DFT results

RuAgO₄ [P1̄] was studied in PBEsol+DMFT, where its maximum PM-phase persistent d-shell moment equals 0.376 μB, its maximum short-time (τ = 0) d-shell moment equals 1.656 μB and its mass enhancement m*/m equals 1.284. Within PBEsol+DMFT, Ni₂AuSe₃ [P3̄m1] is found to have a maximum PM-phase persistent d-shell moment of 0.082 μB and a maximum short-time (τ = 0) d-shell moment of 1.081 μB.